DFT results

When ScGaAl2N4 (No. 160) is calculated with HSE06, the computed smallest direct gap is 3.914 eV. When Mg3ZnSTe3 (No. 160) is calculated with MACE-MPA-0 (machine-learned potential), the lowest optical phonon at the zone centre (negative if imaginary) is 32.70 cm⁻¹. We ran LDA on NaBrF2 (P63/mmc) (-1% uniaxial strain along [0001]) and found that its volume is 16.8 Å³ per atom. We ran HSE06 on V3Zn (No. 223) and found that its density of states within about 0.2 eV of the Fermi level is 1.077 states/eV per atom, its elastic constant C11 is 174.6 GPa, its elastic constant C12 is 185.1 GPa and its elastic constant C44 is -20.02 GPa. We ran MACE-MPA-0 (machine-learned potential) on CaMgSeS (Amm2) (-1.2% uniaxial strain along [010]) and found that its volume is 24.3 Å³ per atom. We ran PBEsol on Ca2FeO3 (Immm) (remark: not the ground state; doubtful: it relaxed to a cell whose proportions differ from the given one's by over 8%) and found that its formation energy is -2.23 eV per atom. When Sr2ZnIn3 (No. 8) is calculated with BLYP, the density of states within about 0.2 eV of the Fermi level is 0.365 states/eV per atom. We ran PBE0 on RbGaH4 (F-43m) (-0.5% biaxial strain in the (111) plane) and found that its computed band gap is 6.62 eV. When Ag3VS3Se (No. 160) is calculated with r²SCAN (remark: without LO-TO splitting), the highest zone-center phonon is 398 cm⁻¹. When Cd4MgTe5 (No. 119) is calculated with PBEsol, the lowest optical phonon at the zone centre (negative if imaginary) is 28.54 cm⁻¹. We ran HSE06 on CsLiI2 (Immm) and found that its computed band gap is 4.65 eV. We ran PBEsol on CdMnS2 (No. 25) (remark: not the ground state) and found that its formation energy is -0.52 eV per atom. We ran PET-OMAD-S (machine-learned potential) on BaBi (P-6m2) and found that its lowest optical phonon at the zone centre (negative if imaginary) is 52.86 cm⁻¹. We ran BEEF-vdW on Co4S3OCl4 (No. 156) (lattice parameters set to Ir4S3OCl4 values) (remark: doubtful: it relaxed to a cell whose proportions differ from the given one's by over 8%) and found that its largest spin moment on one atom is 0.017 μB. When MgSc2O4 (No. 63) is calculated with TASK (remark: doubtful), the hole mass (harmonic mean over directions) is 1.159 m_e. When RbTlGeCl5Br (No. 44) is calculated with HSE06+BSE, the binding energy of the lowest direct exciton is 0.893 eV.